First-principles data

Task: estimate the PET-OMat-S (machine-learned potential) result for body-centered cubic lead.
Answer: energy relative to the fcc structure 16.40 meV/atom

Task: estimate the MS2 result for 2H-silver (starting from hexagonal close packing) (remark: doubtful: it includes the strain energy of another functional's geometry).
Answer: energy relative to the fcc structure 6.62 meV/atom

Task: estimate the DFT-PBE result for hcp Ca (P63/mmc) (started as hcp) (remark: doubtful: it includes the strain energy of another functional's geometry).
Answer: energy relative to the fcc structure 2.02 meV/atom